Calculated properties

We ran r2SCAN on HSE06 geometries on the aluminum-aluminum pair (AlC–AlC) in cubic diamond (carbon) (charge +1, spin 1/2, about Cs symmetry, nucleus: C with 3 C at 1.49 to 1.63 Å and 2 Al at 1.79 to 2.26 Å, 4.17 Å from the atom with the most spin) (remark: in a test radical the isotropic part was over 25% off the all-electron value) and found that its ¹³C Fermi contact term a is 10.0 MHz and its dipolar ¹³C hyperfine coupling constant T (A∥ = a<sub>iso</sub> + 2T) is 4.73 MHz.
We ran PBEsol on HSE06 geometries on Ge on Si's site next to O on C's site in 4H-SiC in P63mc (4H polytype, charge +1, spin 1/2, on the hexagonal site of C and the quasi-cubic site of Si, about Cs symmetry, nucleus: C with 3 Si at 1.86 to 1.87 Å and 1 Ge at 1.93 Å, 1.93 Å from the atom with the most spin) and found that its ¹³C Fermi contact term a is 6.66 MHz, its dipolar ¹³C hyperfine coupling constant T (A∥ = a<sub>iso</sub> + 2T) is 5.09 MHz and its net spin within the atom's Voronoi cell is 0.056 electrons.